Calculated properties

formula	space group	case	functional	remark	net spin on the atom (in its Voronoi cell) [electrons]
HfO2	Pca21	F on O's site next to La on Hf's site, charge +1, spin 1/2, on the O site with 3 Hf at a mean 2.10 Å, about C1 symmetry, nucleus: Hf with 7 O at 2.02 to 2.26 Å, 2.1 Å from the atom with the most spin	r²SCAN on HSE06 geometries	a lower, rearranged state exists; the electron may be partly the host's own	-0.011